Simulation summary

DFT (r2SCAN) run on HfNbSn2S8, neutral Hf-on-Sn antisite (site 1 of 2) in a sheet, 36-atom cell finished: distance between the outermost atomic planes = 3.105 angstrom, mean radial shift ⟨Δr⟩ of the defect's first neighbours (negative if inward) = -0.021 angstrom, maximum host-atom displacement = 0.071 angstrom